First-principles data

r2SCAN meta-GGA predicts that interstitial Cr in TaSi2 [P6222] has a Bader charge of Cr of -0.59 e, a magnetic moment of Cr of 0 μB, a relaxation volume of 16.8 Å³, a shortest Cr-Si distance of 2.14 Å and a shortest Cr-Ta distance of 2.59 Å.